Simulation summary

| Crystal | Space group | Method | ΔH_f [eV/atom] | lab value |
|---|---|---|---|---|
| Ti2Ru | I4/mmm | SCAN | -0.6 | - |
| ZrPtZn | P-62m | r²SCAN | -0.9 | - |
| Ba₂PtO₄ | Pbam | PBEsol | -1.8 | - |
| cadmium aluminum oxide (CdAl₂O₄) | P-42m | PBEsol | -2.4 | CdAl2O4 (cubic): formation enthalpy -1916.9 kJ/mol (298 K) |
| KLiCdO₂ | P3m1 | vdW-DF-cx | -1.5 | - |
| GaAl₅N₅As | Cm | r²SCAN | -1.1 | - |
| SiMoO₅ | C2/c | PBEsol | -2.3 | - |
| Sc₃AgAl₂ | P4/mmm | PBEsol | -0.4 | - |